Computed values

According to PBEsol0, zinc-blende CdSe (F-43m) has a calculated electronic band gap of 1.80 eV. Experiment gives it a band gap of 1.7 eV (sphalerite, 300 K, direct). At the PBE level, a 2D slab of carbon (-2% uniaxial strain in its plane, at right angles to a shortest lattice vector) (remark: doubtful: the k-mesh, or the interpolation on it, may be too coarse) shows an energy relative to the unstrained structure of 10.67 meV atom⁻¹ and a σ_2D (uniaxial, tensile positive) of -6.878 N/m. At the r2SCAN level, the barium strontium tin oxide BaSr2Sn3O9 (P4/mmm) shows a calculated electronic band gap of 1.95 eV. According to PBE+D3(BJ), W3MoSe6Te2 (Pm) (-1.6% biaxial strain in the (001) plane) has an average volume per atom of 20.5 Å³ per atom. At the PBEsol level, B2AlN3 (P3m1) shows a theoretical density of 3.402 g/cm³, an average distance from each atom to its closest neighbor of 1.611 Å, a unit-cell edge length a of 2.738 Å, a cell length c of 13.62 Å and an avg. NN distance at the B site (4 neighbors) of 1.637 Å. At the PET-OMAD-S (machine-learned potential) level, Al4SbP3 (P-43m) shows an E_form of -0.41 eV per atom. At the MACE-MPA-0 (machine-learned potential) level, intermetallic TiRuIrAl (P4mm) (+3.6% biaxial strain in the (110) plane) shows an average volume per atom of 14.8 Å³ per atom. At the r2SCAN level, GaVTe4 (P-6m2) (on the lattice of AlVTe4) shows a net magnetization of 0.18 μ_B/atom. At the r2SCAN level, HgCdSeTe (P3m1) (-1.5% uniaxial strain along [0001]) shows an average volume per atom of 32.1 Å³ per atom. At the PBEsol level, α-cesium chromium trichloride (no spin) shows a density of states within about 0.2 eV of the Fermi energy of 1.977 states/eV per atom. At the PBE0@PBE level, wurtzite gallium(III) nitride (P6_3mc) (+2% biaxial strain in the (0001) plane) shows a calculated minimum direct band gap of 3.577 eV. In experiments on unstrained GaN (hexagonal, P63mc), the band gap is 3.5 eV (0 K). According to r2SCAN, tin carbide (P6_3mc) (+2% biaxial strain in the (0001) plane) has an average volume per atom of 16.6 Å³ per atom. According to PW91, the potassium titanium oxide KTiO3 (P4mm) has a calculated electronic band gap of 0.00 eV. According to PET-OMat-S (machine-learned potential), the zirconium tantalum tungsten silicide ZrTaW2Si8 (C222) (-1% uniaxial strain along [100]) has an average volume per atom of 14.5 Å³ per atom. According to HSE06, the calcium cadmium fluoride CaCdF4 (P4/mmm) has a calculated minimum direct band gap of 6.382 eV. According to PBE, the chromium vanadium carbide CrV2C2 (P4/mbm) has a maximum local spin moment of 0.000 Bohr magnetons. According to r2SCAN, intermetallic TiCr2 (P6_3/mmc) (on the lattice of HfCr2) has a density of states within about 0.4 eV of the Fermi energy of 0.769 states/eV per atom. At the PBEsol level, the hafnium zirconium titanium oxide Hf2ZrTiO8 (Cm) (+1.5% uniaxial strain along [001]) shows a m_e* of 0.98 m_e. According to PBE+U, Mn3FeCr8O16 (Cm) has a net magnetization of 0.04 μ_B/atom. At the PBE level, Ge3Sn (Cmmm) (remark: doubtful: it includes the strain energy of another functional's geometry) shows an E_form of 0.22 eV per atom. According to PBE, the niobium aluminum boride NbAlB4 (Pmmm) has a density of states within about 0.2 eV of the Fermi energy of 0.223 states/eV per atom, a Hill-averaged shear modulus G_H of 144.1 GPa and a Young's modulus (Voigt–Reuss–Hill average) of 360.4 GPa. At the rev-vdW-DF2 level, AlBCTe (P3m1) shows a density of states within about 0.2 eV of the Fermi energy of 0.282 states/eV per atom and a ⟨v_F⟩ of 9.737 10⁵ m/s. At the PBEsol level, intermetallic LaPt4In (F-43m) (-1% biaxial strain in the (001) plane) shows a density of states within about 0.2 eV of the Fermi energy of 0.470 states/eV per atom, an energy relative to the unstrained structure of 2.538 meV atom⁻¹ and an avg. in-plane stress (+ = tension) of -2.224 GPa. At the r2SCAN level, the yttrium nickel silicide YNi2Si2 (I4/mmm) (-2% uniaxial strain along [001]) shows a density of states within about 0.2 eV of the Fermi energy of 0.535 states/eV per atom. According to PBEsol+U, 4H-zinc sulphide (P6_3mc) (+1.5% biaxial strain in the (0001) plane, other dimensions held) has a calculated minimum direct band gap of 2.174 eV. Measurements on unstrained ZnS (4H, P63mc) find a band gap of 3.85 eV. At the PBE level, a 2D slab of MoWS2Se2 (+0.8% biaxial strain in its plane) shows a valence band maximum below the vacuum level of 5.52 eV. At the PBEsol level, AlB3N2P2 (P3m1) shows an E_form of -0.57 eV per atom. At the CHGNet 0.3.0 (machine-learned potential) level, chalcopyrite AGSe (I-42d) (-2.4% biaxial strain in the (001) plane) shows a lowest zone-center optical phonon frequency (negative if imaginary) of 23.76 1/cm. At the r2SCAN+rVV10 level, the tin platinum sulfide SnPtS4 (P2/m) (on the lattice of TiPtS4) shows a m_e* of 0.61 m_e. According to PBEsol, the mercury zinc sulfide HgZn4S5 (R3m) (+0.5% uniaxial strain along [1-100]) has a cell length c of 47.61 Å, a theoretical density of 5.064 g/cm³, an average distance from each atom to its closest neighbor of 2.336 Å, a min. Zn–1NN distance of 2.305 Å, a d_max from Zn to its first coordination shell of 2.348 Å and a mean transverse normal strain of -0.155 %. At the PBE level, intermetallic RuCoNiAl3 (P4mm) shows a ρλ figure of merit for c-axis transport of 26.82 10⁻¹⁶ Ω m². According to PBEsol, Sn2GePb (Pmm2) has a d_max from Sn to its first coordination shell of 2.875 Å.